compound  system  theory  remark  result
clean Cu(111)  reaction Ru(EtCp)2 → C14H17Ru* + H* (by C-H scission; Ru(EtCp)2 = bis(ethylcyclopentadienyl)ruthenium) at a full inhibitor layer of butylphosphonic acid (bound by BuPO3H2 → PC4H10O3* + ½ H2; 5.4 per nm²), less one molecule per cell,, 10 Pa gas pressure, 1.48 nm² cell  transition-state theory on optB88-vdW//r2SCAN+rVV10  not checked against measurements; an unconfirmed saddle; the inhibitors move aside, over an unknown barrier; the reference layer relaxed to a lower form; with estimated vibrations  log10(k/s⁻¹) from the adsorbed state at 250 °C -12.0
pristine (100) surface of TiN  reaction [C2H3O2]* + Mo(CO)6 → [C2H3O2]Mo(CO)5* + CO at a full inhibitor layer of acetic acid (bound by AcOH → C2H3O2* + ½ H2; 5.6 per nm²), 10 Pa gas pressure, 1.78 nm² cell  transition-state theory on rev-vdW-DF2//r2SCAN+rVV10  not checked against measurements; other bonds change too; with estimated vibrations  common logarithm of the net per-site reaction rate in s⁻¹ at 150 °C, competition from other reactions ignored -26.3; common logarithm of the net per-site reaction rate in s⁻¹ at 250 °C, competition from other reactions ignored -21.7; common logarithm of the net per-site reaction rate in s⁻¹ at 350 °C, competition from other reactions ignored -18.5
non-crystalline SiO2 with 4.1 surface OH groups per square nanometer  reaction C10H23OSi* + H* → C10H24OSi at a full inhibitor layer of (dimethylamino)dimethyl(octyl)silane (bound by SiMe2(nOct)(NMe2) + H* → SiC10H23* + C2H7N; 2.8 per nm²), cell footprint 1.45 nm²  transition-state theory on optB88-vdW//r2SCAN+rVV10  r2SCAN+rVV10 missed its lab check on layers' densities and losses; a higher saddle may lie on the way; an unconfirmed saddle; one patch of a glass that a learned potential made; the loss may only thin the layer; the slab has a lower form; with estimated vibrations  common logarithm of the net per-site reaction rate in s⁻¹ at 150 °C, competition from other reactions ignored -17.7; common logarithm of the net per-site reaction rate in s⁻¹ at 250 °C, competition from other reactions ignored -10.4; common logarithm of the net per-site reaction rate in s⁻¹ at 350 °C, competition from other reactions ignored -5.5; common logarithm of the net per-site reaction rate in s⁻¹ at 450 °C, competition from other reactions ignored -2.0
θ-TaN(0001) with every next-layer N site taken by NH  reaction N-H* + MoO2Cl2 → N-MoOCl2(OH)*, cell footprint 0.89 nm²  RPBE//r2SCAN+rVV10  not checked against measurements; a structure isn't fully relaxed; its electronic state is in doubt  reaction energy before product desorption, relative to the separated reactants, with the surface annealed 0.21 eV
clean W(110)  reaction Hf(NMe2)4 → C8H23HfN4* + H* (by C-H scission; Hf(NMe2)4 = tetrakis(dimethylamido)hafnium) at a full inhibitor layer of pentanenitrile (bound by BuCN → C5H8N* + ½ H2; 2.7 per nm²), 10 Pa gas pressure, 1.48 nm² cell  transition-state theory on r2SCAN+rVV10  not checked against measurements; with estimated vibrations  k_B T² d ln k/dT for the reaction from the adsorbed state at 250 °C 0.94 eV; log₁₀ of the Arrhenius prefactor for the surface reaction starting from the adsorbed state, in s⁻¹, at 250 °C 8.5; log10(k/s⁻¹) from the adsorbed state at 250 °C -0.5; log10 γ (γ = reaction probability per collision) at 250 °C -11.8
clean Ru(0001)  reaction Ru(EtCp)2 → C14H17Ru* + H* (by C-H scission; Ru(EtCp)2 = bis(ethylcyclopentadienyl)ruthenium) at a full inhibitor layer of CF3C2H4SH (bound by CF3C2H4SH → C3H4SF3* + ½ H2; 5.7 per nm²), cell footprint 1.57 nm²  r2SCAN+rVV10  not checked against measurements; from a constrained structure, not a true saddle  E_TS relative to the separated reactants 6.38 eV; barrier height measured from the adsorbed state 6.94 eV; ΔE_TS, inhibited minus uninhibited surface, each at its best site 8.67 eV
amorphous HfO2 with 6.7 OH per nm²  reaction HfCl4 → HfCl3* + Cl* at a full inhibitor layer of FC6H4NH2 (bound by FC6H4NH2 + OH* → C6H5NF* + H2O; 3.3 per nm²), less one molecule per cell,, 1.19 nm² cell, gas at 10 Pa  transition-state theory on optB88-vdW//r2SCAN+rVV10  not checked against measurements; one patch of a glass that a learned potential made; the product can fall back, so it assumes a further step that takes 1 s; with estimated vibrations  common logarithm of the net per-site reaction rate in s⁻¹ at 150 °C, competition from other reactions ignored -11.0; common logarithm of the net per-site reaction rate in s⁻¹ at 250 °C, competition from other reactions ignored -8.7; common logarithm of the net per-site reaction rate in s⁻¹ at 350 °C, competition from other reactions ignored -7.2
amorphous Al2O3 with 7.2 F per nm²  reaction RuCp2 → Ru(C5H5)* + C5H5* (RuCp2 = bis(cyclopentadienyl)ruthenium), 1.11 nm² cell  optB88-vdW//r2SCAN+rVV10  not checked against measurements; a structure isn't fully relaxed; one patch of a glass that a learned potential made; the slab has a lower form  final-state energy with products adsorbed, relative to reactants at infinite separation 1.62 eV
clean Co(0001)  reaction C2H3O2* + H2 → AcOH + H* at a full inhibitor layer of acetic acid (bound by AcOH → C2H3O2* + ½ H2; 6.8 per nm²), cell footprint 1.47 nm²  RPBE//r2SCAN+rVV10  r2SCAN+rVV10 missed its lab check on layers' densities and losses; other bonds change too  ΔE, separated reactants → separated products -1.14 eV; gaseous product desorption energy -1.12 eV
wz-CoO(0001) with 5.7 bridging OH nm⁻², as a model of the native oxide on cobalt  reaction MoO2Cl2 → MoO2Cl* + Cl* at a full inhibitor layer of aniline (bound by aniline + OH* → C6H6N* + H2O; 3.6 per nm²), less one molecule per cell,, 10 Pa gas pressure, 1.40 nm² cell  transition-state theory on HSE06-D3(BJ)//r2SCAN+rVV10  not checked against measurements; from a constrained structure, not a true saddle; other bonds change too; the constraint may raise the top; with estimated vibrations  common logarithm of the net per-site reaction rate in s⁻¹ at 250 °C, competition from other reactions ignored 4.2; common logarithm of the net per-site reaction rate in s⁻¹ at 400 °C, competition from other reactions ignored 4.2; common logarithm of the net per-site reaction rate in s⁻¹ at 550 °C, competition from other reactions ignored 4.1
bare Mo(110)  reaction [C4H9S]* + Ta(NtBu)(NMe2)3 → NMe2* + [C4H9S]Ta(NtBu)(NMe2)2 (Ta(NtBu)(NMe2)3 = (tert-butylimido)tris(dimethylamido)tantalum) at a full inhibitor layer of butanethiol (bound by BuSH → C4H9S* + ½ H2; 5.9 per nm²), less one molecule per cell,, 1.54 nm² cell  rev-vdW-DF2//r2SCAN+rVV10  not checked against measurements; a structure isn't fully relaxed; a surface atom is drawn up, over an unknown barrier; from a constrained structure, not a true saddle; its electronic state is in doubt  barrier height measured from the adsorbed state 6.82 eV
hydroxylated rutile SnO2(110) carrying 4.7 terminal OH per nm² and 4.7 bridging OH per nm²  reaction Mo(CO)6 → Mo(CO)5* + CO, cell footprint 1.29 nm²  HSE06-D3(BJ)//r2SCAN+rVV10  not checked against measurements; sensitive to the slab's thickness  final-state energy with products adsorbed, relative to reactants at infinite separation 0.39 eV; ΔE, separated reactants → separated products 0.33 eV
β-Si3N4(0001) with 6.0 Si-H and 6.0 NH per nm²  reaction N-H* + Ru(dmbd)(CO)3 → N-Ru(CO)3(dmbd·H)* (Ru(dmbd)(CO)3 = tricarbonyl(2,3-dimethylbutadiene)ruthenium), 1.50 nm² cell, gas at 10 Pa  transition-state theory on optB88-vdW//r2SCAN+rVV10  r2SCAN+rVV10 missed its lab check on sticking probabilities; a lower path may exist; with estimated vibrations  log10(k/s⁻¹) from the adsorbed state at 250 °C -16.7
product state of O-H* + RuCpEt(CO)2 → O-Ru(C5H5)(CO)2* + C2H6 on amorphous TiO2 with 4.1 OH per nm²  reaction Ru(C5H5)(CO)2* + H2 → RuH(C5H5)(CO)2* + H* (with that H on an atom that held the fragment), 10 Pa gas pressure, 1.46 nm² cell  transition-state theory on ωB97M-V//r2SCAN+rVV10  not checked against measurements; a product has no bond to the surface, and might desorb; one patch of a glass that a learned potential made; other bonds change too  log10 of the backward rate constant (s⁻¹) at 250 °C -3.3
bare Rh(111)  reaction Hf(NMe2)4 → C8H23HfN4* + H* (by C-H scission; Hf(NMe2)4 = tetrakis(dimethylamido)hafnium) at a full inhibitor layer of aniline (bound by aniline → C6H6N* + ½ H2; 3.0 per nm²), less one molecule per cell,, 0.99 nm² cell, gas at 10 Pa  transition-state theory on r2SCAN+rVV10  not checked against measurements; r2SCAN+rVV10's magnetism here may be an artefact; with estimated vibrations  k_B T² d ln k/dT for the reaction from the adsorbed state at 250 °C 0.29 eV; log₁₀ of the Arrhenius prefactor for the surface reaction starting from the adsorbed state, in s⁻¹, at 250 °C 13.1; log10(k/s⁻¹) from the adsorbed state at 250 °C 10.3; log10 of the backward rate constant (s⁻¹) at 250 °C 7.3; log10 γ (γ = reaction probability per collision) at 250 °C 0.0
AlN(0001), with NH2 on three in four of the top Al atoms and NH3 on the rest, carrying the product of N-H* + RuCp2 → N-Ru(C5H5)* + CpH  reaction Ru(C5H5)* + H2 → RuH* + CpH, 10 Pa gas pressure, 1.00 nm² cell  transition-state theory on r2SCAN+rVV10  not checked against measurements; a structure isn't fully relaxed; the polar slab has an unscreened field; the reference surface relaxed to a lower form  E_a,des of the gaseous product at 250 °C (Arrhenius) 2.27 eV; log10 A (s⁻¹) for desorption of the gaseous product at 250 °C 18.0; lg(k_des/s⁻¹) for gaseous product desorption, T = 250 °C -3.8
Si(100) (2×1) reconstructed surface with every dimer atom capped by one Cl  bis(ethylbenzene)molybdenum adsorbed, cell footprint 1.18 nm²  r2SCAN+rVV10  an electron probably moves on adsorption  nearest-neighbor distance from the molecule's H to surface Cl 2.81 Å
pristine (100) surface of TiC  reaction Hf(NEtMe)4 → C12H31HfN4* + H* (by C-H scission; Hf(NEtMe)4 = tetrakis(ethylmethylamido)hafnium), cell footprint 1.21 nm²  r2SCAN+rVV10  crowded by its periodic images  C–H separation at the saddle point for the bond that breaks 1.43 Å; lower bound on ν_imag of the transition state 1321 cm⁻¹
bare C54-TiSi2(001)  tetrakis(dimethylamido)hafnium adsorbed on a full inhibitor layer of acetic acid (bound by AcOH → C2H3O2* + H*; 3.2 per nm²), less one molecule per cell,, 1.57 nm² cell, gas at 10 Pa  transition-state theory on r2SCAN+rVV10  not checked against measurements; the slab has a lower form; with estimated vibrations  log10 θ_eq of the intact molecule at 250 °C, neglecting reactions 0.0
TiN(111) having a complete layer of O at the next N positions with H on one O in three, as against amorphous SiO2 with 4.1 OH/nm²  initial uptake of bis(ethylbenzene)molybdenum with no inhibitor, at 10 Pa precursor  transition-state theory on r2SCAN+rVV10 (no better than guessing on published processes)  this method missed its lab check on sticking probabilities; first steps on ideal surfaces, not a film's selectivity; one patch of a glass that a learned potential made; the limits are for a further step that takes 1 s or no time; the slab has a lower form; this approach missed its lab check on selectivity; uptake on SiO2 is rough  lower limit of log10 of the uptake rate on oxidised TiN over that on SiO2 at 150 °C -7.7; lower limit of log10 of the uptake rate on oxidised TiN over that on SiO2 at 250 °C -6.1; lower limit of log10 of the uptake rate on oxidised TiN over that on SiO2 at 350 °C -5.0; upper limit of the base-10 logarithm of the uptake rate on oxidised TiN relative to SiO2 at 150 °C 7.4; upper limit of the base-10 logarithm of the uptake rate on oxidised TiN relative to SiO2 at 250 °C -2.3; upper limit of the base-10 logarithm of the uptake rate on oxidised TiN relative to SiO2 at 350 °C 0.4
Si(110), with one H on each top Si atom versus methylated amorphous SiO2 (a model of SiOCH), with 2.8 Si-CH3 and 1.4 OH per nm²  initial uptake of tricarbonyl(2,3-dimethylbutadiene)ruthenium with no inhibitor, at 10 Pa precursor  transition-state theory on optB88-vdW//r2SCAN+rVV10 (no better than guessing on published processes)  r2SCAN+rVV10 missed its lab check on sticking probabilities; first steps on ideal surfaces, not a film's selectivity; one patch of a glass that a learned potential made; the slab may have a lower form; this approach missed its lab check on selectivity; uptake on SiOCH may be too low  lg(uptake rate on H-terminated Si(110) / uptake rate on SiOCH) at 150 °C -5.5